Ir5Pt (space group Cmmm, No. 65) (+1% equibiaxial strain in (001)) was studied in HSE12s, where its calculated E_gap equals 0.0 eV. PbCdSn2Se4 (space group C2/m, No. 12) was studied in LDA, where its calculated E_gap equals 0.2 eV. LaScNi4In2 (space group P-6m2, No. 187) (constrained to the LaYNi4In2 lattice) was studied in LDA, where its calculated E_gap equals 0.0 eV. Within B3PW91, Al3PSb2 (space group I-4m2) (-1.5% biaxial strain in the (001) plane) is found to have a calculated E_gap of 1.9 eV. ZrSi2 (space group Cmcm) was studied in HISS, where its calculated E_gap equals 0.0 eV. Experimentally, ZrSi2 (Cmcm) has a band gap of 0 eV (metallic, no gap). CsAcTeSe (space group R3m, No. 160) (uniaxial [11-20] strain of -1%) was studied in HISS, where its calculated E_gap equals 2.9 eV. Within rSCAN, Hf3Zn2In (space group P4/mmm) (+0.5% uniaxial strain along [001]) is found to have a calculated E_gap of 0.0 eV. Within HSE06, Ta4Ni3 (space group P6/mmm, No. 191) is found to have a calculated E_gap of 0.0 eV. AgHgInSe3 (space group Cm, No. 8) was studied in HISS+SOC, where its calculated E_gap equals 0.6 eV. Within HSE06, LaYGaSn (space group Amm2, No. 38) is found to have a calculated E_gap of 0.0 eV. ScCuOS (space group P4/nmm) (at 5 GPa) was studied in LDA, where its calculated E_gap equals 1.5 eV. Within HSEsol, VO (space group P4/nmm, No. 129) ([100]–[001] shear strain: +2.25%) is found to have a calculated E_gap of 0.0 eV. LiAgGa2S4 (space group I-42m) (+2.4% biaxial strain in the (001) plane, other dimensions held) was studied in HISS, where its calculated E_gap equals 2.9 eV. SrIrNiP2 (space group I-4m2) was studied in OFR2, where its calculated E_gap equals 0.0 eV. KInS2 (space group P3m1, No. 156) was studied in rSCAN, where its calculated E_gap equals 2.1 eV. Within rev-vdW-DF2, SrPdAuSi2 (space group I-4m2, No. 119) (uniaxial [110] strain of +2.4%) is found to have a calculated E_gap of 0.0 eV. Ta3NbAs4Se4 (space group Pm, No. 6) was studied in HSE06, where its calculated E_gap equals 0.0 eV. Pb3Zn2Se2Te3 (space group R3m) (on the lattice of Hg3Zn2Se2Te3) was studied in r2SCAN, where its calculated E_gap equals 0.3 eV. Within HISS, Bi2GeO5 (space group Cmc21, No. 36) (+2% equibiaxial strain in (001)) is found to have a calculated E_gap of 4.5 eV. In the lab, Bi2GeO5 (orthorhombic, Cmc21) shows an optical gap of 3.35 eV (powder, nanostructure, from absorption edge near 370 nm, nanosheet microflowers, UV-vis diffuse reflectance). BaAl2S4 (space group Ama2, No. 40) was studied in HSE06, where its calculated E_gap equals 4.4 eV. Measurements on BaAl2S4 (cubic, Pa-3) find a band gap of 4.1 eV. FrCsPb2F6 (space group Fm-3m, No. 225) was studied in HSE06, where its calculated E_gap equals 3.8 eV. CsBaAs (space group P4/nmm, No. 129) (constrained to the CsBaP lattice) was studied in LDA, where its calculated E_gap equals 0.6 eV. HfV2C2 (space group R-3m, No. 166) was studied in HSEsol, where its calculated E_gap equals 0.0 eV. GeSi2 (space group P-3m1, No. 164) (+1.5% equibiaxial strain in (0001)) was studied in evGW0@r2SCAN, where its calculated E_gap equals 1.0 eV. Eu2O2S (space group P-3m1, No. 164) was studied in r2SCAN, where its calculated E_gap equals 0.0 eV. In4GeS3 (space group I4/mmm, No. 139) (uniaxial [100] strain of +2%, laterally clamped) was studied in HSE06, where its calculated E_gap equals 0.0 eV. In3GaTe4I4 (space group P1, No. 1) was studied in HSE06+D3(BJ), where its calculated E_gap equals 1.7 eV. YNiAuZn (space group R3m, No. 160) (+0.75% equibiaxial strain in (0001)) was studied in r2SCAN, where its calculated E_gap equals 0.0 eV. Cu2SnTe3 (space group Imm2, No. 44) (under 1.5 GPa) was studied in MN15-L, where its calculated E_gap equals 0.0 eV. LiBa2CuBi2 (space group P-6m2, No. 187) was studied in LDA, where its calculated E_gap equals 0.0 eV. Within GW (G0W0@PBE), ZrMoSe3Te (space group P3m1) (+1% biaxial strain in the (0001) plane) is found to have a calculated E_gap of 0.0 eV. Within r2SCANh+SOC, SrCa3Te2S2 (space group Cmmm, No. 65) (-0.75% equibiaxial strain in (001)) is found to have a calculated E_gap of 2.6 eV.